Within RPBE//r2SCAN+rVV10, the removal of one surface atom as SiH(g) on Si(111) with one H on each top Si atom (periodic surface cell, 1.15 nm² in area) (remark: not checked against measurements; an upper bound) is found to have an E_rem, lowest value among the sites found, any ligands sourced from the surface of 5.94 eV.